DFT results

Within PBEsol, Hf0.75Zr0.25O2 with the monoclinic P21/c structure and 6.25% cationic substitution by Ti (stress-free, one quasi-random Hf23Zr7Ti2O64 cell) (remark: not checked against measurements) is found to have a shortest edge of the pseudocubic cell of 5.088 Å, a middle edge of the pseudocubic cell of 5.165 Å and a longest edge of the pseudocubic cell of 5.268 Å.